{"compound": "Ga₂B₂P₃Sb", "space_group": "R3m", "system": "+4.5% biaxial strain in (0001), no Poisson relaxation", "method": "hybrid DFT (HSE06)", "calculated smallest direct gap [eV]": 0.866, "hole mass (harmonic mean over directions) [m_e]": 0.221, "energy relative to the unstrained cell [meV/atom]": 51.11, "mean in-plane stress, positive in tension [GPa]": 9.397}
{"compound": "C₃H₂F₆O₄S₂", "space_group": "P2₁", "system": "under an applied pressure of 4 GPa", "method": "sX-LDA", "calculated smallest direct gap [eV]": 6.973}